r2SCAN+rVV10 run on H-terminated Ge(110) surface, one H atop each top Ge atom, after Br substitution of 2.2 H nm⁻², cell area 1.36 nm² (remark: from a provisional projection) finished: mean ICOHP for Br-Ge pairs where the added Br binds to 1 Ge = -5.27 eV, average covalent bond order ICOBI between Br and Ge for newly added Br bonded to 1 Ge = 0.85
r2SCAN+rVV10 on r2SCAN geometries run on (001) face of monoclinic HfO2, reconstructed while bare and then modified by replacing O with 2 F at 11.4 per nm², recoil ejection of HfF4 from the surface, outward-normal kick to the whole HfF4 group incl. shared ligands, 2 Hf-O, 1 Hf-F and 4 F-Hf bonds to the surface, Hf 1.22 Å below the highest atom, 1.06 nm² cell, 0 K (remark: not checked against measurements) finished: frozen-geometry removal energy E_rem of neutral HfF4 = 14.06 eV
DD-RSH-CAM run on ferroelectric lithium metaniobate [#161], lead incorporated on the lithium sublattice (remark: spin-orbit coupling matters here, and is left out) finished: trap level E_t − E_v (+3/+1) = 3.39 eV, trap depth E_c − E_t (+3/+1) = 2.80 eV
ωB97M-V//r2SCAN+rVV10 run on fluorinated α-Al2O3(0001) with 10.2×10¹⁴ F/cm², ligand transfer F* + Al(CH3)3 → CH3* + AlF(CH3)2, which hands CH3 to a top Al atom (originally bonded to 2 O and 2 F; already with 2 CH3 in place of as many F), cell area 1.37 nm² (remark: not checked against measurements; other bonds change too; the product has a lower form; the starting surface has a lower form) finished: reaction energy from the separated reactants to the separated products = 3.02 eV, product desorption energy = 2.53 eV
harmonic transition-state theory on rev-vdW-DF2 run on reaction Ir(hfac)(CO)2* → Ir(CF3C(O)CC(CF3)O)(CO)2* + H* on Ir(211) precovered with 7.7 CO per nm², 1.82 nm² cell, hfac: hexafluoroacetylacetonate (remark: this method missed its lab check on clean surfaces' barriers; it may split as it lands; may be too fast, as any rise to the separated fragments isn't counted) finished: 200 °C forward rate constant, log10(k/s⁻¹) = -1.3, 300 °C forward rate constant, log10(k/s⁻¹) = 1.3, 400 °C forward rate constant, log10(k/s⁻¹) = 3.1
DFT-r2SCAN run on amorphous In-Ga-Zn oxide (In:Ga:Zn = 1:1:2), Zn atom (bonded to 5 O; 3.37 Å from the defect) at an O vacancy (charge +2; the missing O was bonded to 2 In, 1 Ga and 1 Zn; nearest metals In at 2.3 Å, Zn at 2.5 Å, Ga at 2.8 Å, In at 2.8 Å and Ga at 3.0 Å) (remark: such values missed their lab check; a learned potential made the glass; the sign means little, as η is near 1) finished: C_Q(⁶⁷Zn) = 16.6 MHz, electric field gradient asymmetry parameter = 0.95
CCSD(T)//ωB97X-D3(BJ) run on gas-phase ion-pair formation e⁻ + GaCl2(NMe2) → GaCl2⁻ + NMe2⁺ (rearranged) + e⁻ (remark: not checked against measurements) finished: thermochemical onset at 0 K = 5.97 eV
rev-vdW-DF2 run on arsenic atom replacing selenium in a free-standing 1T-SnSe2 monolayer (remark: one charge is never the lowest in HSE06 (negative U); such values missed their lab check) finished: trap level E_t − E_v (0/-1) = 0.48 eV, trap depth E_c − E_t (0/-1) = 0.23 eV, (0/-1) charge transition level relative to the vacuum level = -5.69 eV
B2GP-PLYP-D3(BJ)//ωB97X-D3(BJ) run on the gas-phase dissociation TiCl4(py) → TiCl4 + pyridine, py: pyridine (remark: not checked against measurements) finished: bond strength (BDE, 0 K) = 0.73 eV
DFT-r2SCAN run on hexagonal lanthanum sesquioxide, pair made of germanium incorporated on the lanthanum sublattice and germanium incorporated on the lanthanum sublattice, lowest-energy structure taken separately for each charge (remark: not checked against measurements) finished: lowest eigenvalue of the elastic dipole tensor in charge state -2, with the Fermi level at the VBM (positive for lattice expansion) = 1.1 eV, second-largest principal value of the elastic dipole tensor P_ij at q = -2 with the Fermi level at the valence band edge (positive sign for expansion) = 8.4 eV, largest elastic dipole eigenvalue at charge -2, Fermi energy at the valence-band maximum (positive if the lattice expands) = 13.5 eV
PBEsol ΔSCF on r2SCAN geometries run on amorphous HfO2 sandwiched between Ti3AlC(001) electrodes, Al atom (bonded to 8 Ti at 2.69 to 3.12 Å, 1 Hf at 2.79 Å and 1 La at 3.18 Å; bonded to the added La; in the electrode's outer plane) at La on Hf's site (2.7 Å into the amorphous HfO2 from the electrode's outer plane) in a stack (remark: atoms' shifts narrowly missed their lab check; one small model of the interface; the stack's own moments are left out; the frozen core made Al's shifts 12% off in test molecules) finished: Al 2p chemical shift relative to the same atom in the absence of the defect = -0.05 eV, initial-state Al 2p binding energy shift relative to the same atom in the defect-free structure = 0.00 eV, final-state contribution to the Al 2p core-level shift relative to the same atom without the defect = -0.05 eV
RPBE on rescaled r2SCAN geometries run on CuAl2 [I4/mcm], Mn-Mn pair (Mn on Cu's site), θ phase structure, 96-site supercell, 4.84 Å apart, on lattice sites 4.79 Å apart, sharing 1 host neighbour, antiparallel moments (remark: not checked against measurements; the functionals find different magnetic states) finished: E_b (positive if bound) = -0.022 eV
optB86b-vdW on r2SCAN geometries run on Nb4N3 [I4/mmm], dissolved Mo, rich limits set by the pure elements or spontaneous vacancies, ignoring other compounds (remark: the same calculation in r2SCAN missed its lab check) finished: activation energy for Nb-vacancy-mediated diffusion at equilibrium under Nb-rich conditions, referenced to the most stable site = 5.50 eV, equilibrium activation energy Q for diffusion via Nb vacancies in the N-rich limit, measured from its lowest-energy site = 3.49 eV
r2SCAN + harmonic transition-state theory run on O-vacancy center near the interface of a nitrided SiO2 gate dielectric on polar-oriented 4H-SiC, 0.4 Å into the amorphous SiO2 from interface 1, the Si face, (0001), of 4H-SiC against nitrided SiO2, total charge 0, reaction: Si-Si + NH3 → Si-NH2 + H-Si (remark: one path at one site in one model; an end point may not be fully relaxed; may include a change elsewhere in the stack; only H's modes are counted, with one too many at the saddle; no tunnelling; not checked against measurements) finished: reverse H/D kinetic isotope effect at 125 °C = 0.9, reverse H/D kinetic isotope effect at 400 °C = 1.0
HSE06 on r2SCAN geometries run on amorphous In-Ga-Zn oxide (In:Ga:Zn = 3:2:1), In atom (bonded to 5 O; to 6 O without the defect; 3.44 Å from the defect) at an O vacancy holding one H (charge -1; as H on metal; the missing O was bonded to 2 In and 2 Ga; nearest metals Ga at 1.7 Å, Ga at 1.9 Å, In at 2.9 Å, In at 3.4 Å and In at 3.4 Å) (remark: such values missed their lab check, which had only other elements; a learned potential made the glass; it may ionize in a larger cell; metals trap two of the electrons, and in HSE06 such forms are almost never as stable as charge +1; includes a lasting rearrangement of the glass; the sign means little, as η is near 1) finished: ¹¹⁵In nuclear quadrupole coupling constant (C_Q) = -300 MHz
DFT-r2SCAN run on SiC [P63mc], F on C's site at the threading edge (a-type) dislocation, 4H polytype, Burgers vector 1/3⟨11-20⟩, line along [0001], glide plane (1-100), lowest core structure found, one defect per 10.1 Å of line (remark: this method missed its lab check in Si; may not be converged with the cell's size; a better reconstructed core would probably bind less) finished: dislocation binding energy with the Fermi level at the middle of the band gap, positive if attractive, defect charge +1 in the bulk and 0 at the dislocation core = 5.48 eV, E_b to the dislocation (q = +1, E_b > 0 attractive) = 5.06 eV, E_b to the dislocation (q = 0, E_b > 0 attractive) = 6.62 eV
DFT-r2SCAN run on cubic indium monophosphide [#216], In-site Cd in the core of the 90° In-core Shockley partial, Burgers vector 1/6⟨112⟩, line along ⟨110⟩, glide plane (111), core structure: glide set, with the double-period reconstruction, one defect per 16.7 Å of line (remark: this method missed its lab check in Si; includes the potential of a charged line, which depends on the cell) finished: defect–dislocation binding energy at E_F = E_V + 0.54 eV, positive for attraction = 0.76 eV, defect–dislocation binding energy at E_F = E_V + 1.03 eV, positive for attraction = 0.00 eV
ωB97M-V//ωB97X-D3(BJ) run on gas-phase dissociative electron attachment e⁻ + SbMe2(OiPr) → SbMe2⁻ + OiPr (remark: not checked against measurements) finished: thermochemical onset at 0 K = 2.17 eV
ωB97M-V//ωB97X-D3(BJ) run on reaction of SnCl3I with HI to form SnCl2I2 and HCl in the gas phase (remark: this method missed its lab check on activation energies) finished: ΔH‡ (298 K, singlet path, vs. separated reactants) = 79.6 kJ/mol
RPBE//r2SCAN+rVV10 run on fluorinated rutile SnO2(110) surface with F coverage of 9.3 nm⁻², reaction Sn* + 4 F* + 3 Al(CH3)3(g) → Sn vacancy + SnF(CH3)3(g) + 3 AlF(CH3)2(g) at a top Sn atom (originally bonded to 5 O and 1 F), cell area 1.29 nm² (remark: r2SCAN+rVV10 missed its lab check on which materials etch; sensitive to the slab's thickness) finished: ΔE_rxn per atom removed (overall reaction) = -1.49 eV
RPBE on r2SCAN+rVV10 geometries run on isolated Ca atom on a suspended pristine GaS monolayer (remark: the same calculation in r2SCAN+rVV10 missed its lab check) finished: E_b at the lowest-energy site, relative to the free atom (positive = bound) = 1.11 eV, penetration transition-state energy vs. free atom = 1.69 eV
DFT-r2SCAN run on Hf0.5Zr0.5O2 in the polar orthorhombic Pca2_1 structure with Al replacing 6.25% and Ti replacing 3.12% of the cations, charge-balanced by vacancies on 1.56% of the O sites, σ = 0, Zr15Hf14Al2TiO63 SQS (one configuration), homogeneous P reversal through P4_2/nmc (remark: the same calculation in r2SCAN+rVV10 missed its lab check; the tetragonal structure is distorted; real films switch at far lower fields) finished: homogeneous-switching coercive field from the path's steepest slope, forward = 13.5 MV/cm, E_c,int from the path's maximum slope, backward direction = 5.6 MV/cm
HSE06 on r2SCAN+rVV10 geometries run on polar orthorhombic (Pca21) Hf0.5Zr0.5O2 with Ti on 12.5% of the cation sites, (111) film at 0% biaxial strain, one quasi-random Hf14Zr14Ti4O64 cell, uniform polarization reversal through the tetragonal structure (remark: not checked against measurements; the tetragonal structure is distorted) finished: energy barrier to polarisation reversal, ΔE_b = 42.3 meV per formula unit
DFT-r2SCAN run on a-Ga-Zn-O (cation ratio Ga:Zn = 1:2), Ga atom (with a share of the trapped electrons; neighbours O at 1.86, 1.87 and 1.92 Å; nearest metal Ga at 2.62 Å; 1.56 Å from the defect) at an O vacancy (charge 0; the missing O was bonded to 3 Ga and 1 Zn; nearest metals Ga at 1.6 Å, Ga at 1.7 Å, Ga at 2.1 Å, Zn at 2.4 Å and Ga at 3.1 Å) (remark: such values missed their lab check; a learned potential made the glass) finished: ⁷¹Ga quadrupolar coupling constant C_Q = -11.8 MHz, electric field gradient asymmetry parameter = 0.58
PW6B95-D3(BJ)//ωB97X-D3(BJ) run on gas-phase insertion MoHCp(CO)3 + SiCl2 → Mo(SiHCl2)Cp(CO)3 (remark: the same calculation in ωB97M-V missed its lab check on transition metals' reaction enthalpies) finished: ΔH_r(T = 298 K) = -201.8 kJ/mol
DFT-r2SCAN run on diffusion of the substitutional W–V_Ru complex along the [1-10]-axis Σ3 (112) symmetric tilt grain boundary of RuAl (CsCl type) (remark: not checked against measurements; the defect's lowest form includes an antisite, and might come apart) finished: E_segr vs the same defect in bulk RuAl (<0 = bound) = -1.36 eV
HSE06-D3(BJ)//r2SCAN+rVV10 run on Si(100)-(2×1), with one Cl on each dimer atom, etch step ClF3(g) → ClF (near the surface, with no covalent bond to it) + F (held as an anion, near the surface but with no covalent bond to it) + F (on the site's own Si), with the surface's Si-Si parted (the first reaction of ClF3 near the Si-Si dimer bond of (*Si)2(*SiCl)SiCl), 1.18 nm² cell (remark: not checked against measurements) finished: pre-reaction adsorption energy (negative = favorable) = -0.06 eV
r2SCAN on HSE06 geometries run on monoclinic gallium sesquioxide, pair made of hafnium incorporated on the gallium sublattice and a gallium monovacancy, charge -1, spin 1/2, on the Ga site with 4 O at a mean 1.84 Å and the Ga site with 4 O at a mean 1.84 Å, about Cs symmetry, nucleus: Ga with 4 O at 1.83 to 1.86 Å, 3.27 Å from the atom with the most spin, mean of 2 alike (remark: this charge is never the stable one) finished: e²qQ/h for ⁶⁹Ga = 13.5 MHz, Voronoi spin population of the atom = -0.001 electrons
HSE06 on r2SCAN geometries run on a-SiOₓ, x = 1.75, with a single Ni interstitial, charge state +1, E_F at midgap, averaged over the lowest-energy site of each cell (remark: not checked against measurements; the glass is a bond-switching model) finished: formation energy with μ_Ni set to the energy of an isolated Ni atom = -1.30 eV
r2SCAN ΔSCF on r2SCAN+rVV10 geometries run on hydroxylated m-ZrO2(-111) at a bridging OH coverage of 4.5 nm⁻², C atom (bonded to 3 H and C) of intact adsorbed MeCHO, adsorbed at a surface density of 0.75 × 10¹⁴ per cm² (remark: not checked against measurements; a bond of the surface opens) finished: core-level C 1s binding-energy shift (relative to C bonded to 3 H and C in gaseous MeCHO) = -1.58 eV, initial-state part of the C 1s shift (relative to C bonded to 3 H and C in gaseous MeCHO) = -0.38 eV, final-state (screening) part of the C 1s shift (relative to C bonded to 3 H and C in gaseous MeCHO) = -1.20 eV
CCSD(T)//ωB97X-D3(BJ) run on the gas-phase protolysis Al(CH3)3 + HBr → Al(CH3)2Br + CH4 finished: ΔH_r(T = 298 K) = -174.1 kJ/mol
harmonic transition-state theory on rev-vdW-DF2 run on reaction AlCl* → Al* + Cl* on Al/Rh-terminated RhAl(110) precovered with 4.9 AlCl per nm², A = 1.01 nm² (remark: this method missed its lab check on clean surfaces' barriers; the barrier may be too high, as the path starts above the reactants' lowest state; any barrier to entering the layer is left out) finished: decadic logarithm of the reactive sticking coefficient at 300 °C in the absence of blocking by the layer = 0.0